formula; space group; case; method; remark; result
TiNaSSe; Pmm2; -; DFT (LDA); -; longest Na–X distance (X = first-shell neighbor) 2.792 Å
orthorhombic sodium tantalum oxide; Pnma; at 8 GPa; DFT (PBEsol); -; "longest Na–X distance (X = first-shell neighbor) 2.669 Å; relative volume change -5.494 %"
NaCoCl3; Cmcm; +1.6% biaxial strain in the (001) plane; DFT (PBEsol); -; longest Na–X distance (X = first-shell neighbor) 3.065 Å
Na8Ti3SnO12; C2; at 4 GPa; DFT (PBEsol); -; "longest Na–X distance (X = first-shell neighbor) 2.508 Å; relative volume change -3.775 %"
Na4SiGeO6; Cm; at 6 GPa; DFT (PBE); -; "longest Na–X distance (X = first-shell neighbor) 2.546 Å; relative volume change -8.268 %"
Na6S5O; P31m; +3.6% biaxial strain in the (0001) plane, other dimensions held; DFT (PBEsol); doubtful; longest Na–X distance (X = first-shell neighbor) 3.518 Å
TiNaKO3; C2/c; +1.5% uniaxial strain along [010]; DFT (PBEsol); -; "longest Na–X distance (X = first-shell neighbor) 2.328 Å; average transverse strain -0.343 %"
natrite (soda ash); -; +1.2% biaxial strain in the (001) plane; DFT (PBE); -; "longest Na–X distance (X = first-shell neighbor) 2.757 Å; (001) out-of-plane strain -1.127 %"
Na6CS; Pmmm; at 4.5 GPa; DFT (PBEsol); -; "longest Na–X distance (X = first-shell neighbor) 2.964 Å; relative volume change -14.75 %"
Na2FBr; Pmmn; -0.8% biaxial strain in the (100) plane; DFT (PBE); -; "longest Na–X distance (X = first-shell neighbor) 2.492 Å; (100) out-of-plane strain 0.369 %"
disodium tellurite; Pma2; -; DFT (PBEsol); -; longest Na–X distance (X = first-shell neighbor) 2.499 Å
NaSb; P2_1/c; -1.6% biaxial strain in the (100) plane; DFT (r2SCAN); -; "longest Na–X distance (X = first-shell neighbor) 3.617 Å; (100) out-of-plane strain 1.005 %"
sodium ferrite; C2/m; +0.8% biaxial strain in the (100) plane; DFT (PBE); -; "longest Na–X distance (X = first-shell neighbor) 2.422 Å; (100) out-of-plane strain -0.547 %"
sodium lanthanum titanate; Amm2; -2.4% biaxial strain in the (010) plane; DFT (PBEsol); -; "longest Na–X distance (X = first-shell neighbor) 2.797 Å; (010) out-of-plane strain 1.867 %"
AgNaH2O2; P2_12_12; +1% uniaxial strain along [100]; DFT (PBEsol); -; "longest Na–X distance (X = first-shell neighbor) 2.327 Å; average transverse strain -0.340 %"
Ag3Na2Cl5; C2/m; -2% biaxial strain in the (100) plane; DFT (PBEsol); -; "longest Na–X distance (X = first-shell neighbor) 2.810 Å; (100) out-of-plane strain 2.559 %"
Li2NaF3; P2/m; +0.5% biaxial strain in the (010) plane; DFT (PBEsol); -; "longest Na–X distance (X = first-shell neighbor) 2.207 Å; (010) out-of-plane strain -0.323 %"
LiNaSi2; Imm2; at 6 GPa; DFT (PBE); -; "longest Na–X distance (X = first-shell neighbor) 2.839 Å; relative volume change -24.47 %"
NaCO2; P21/c; -0.5% uniaxial strain along [010]; DFT (PBEsol); -; "longest Na–X distance (X = first-shell neighbor) 2.528 Å; average transverse strain 0.207 %"
Na4SeSO8; F222; -3.6% uniaxial strain along [100]; DFT (r2SCAN); -; "longest Na–X distance (X = first-shell neighbor) 2.583 Å; average transverse strain 1.104 %"
Na4SiO4; P-1; -1% uniaxial strain along [010]; DFT (PBE); -; "longest Na–X distance (X = first-shell neighbor) 2.490 Å; average transverse strain 0.245 %"
Sn4Na9; Cmcm; -; DFT (r2SCAN); -; longest Na–X distance (X = first-shell neighbor) 4.056 Å
NaGaSi2O6; C2/c; +1.5% uniaxial strain along [100]; DFT (PBE); -; "longest Na–X distance (X = first-shell neighbor) 2.444 Å; average transverse strain -0.294 %"
Cr4Na4PAs3; Pmm2; +0.8% uniaxial strain along [001]; DFT (PBEsol); -; "longest Na–X distance (X = first-shell neighbor) 3.634 Å; average transverse strain -0.211 %"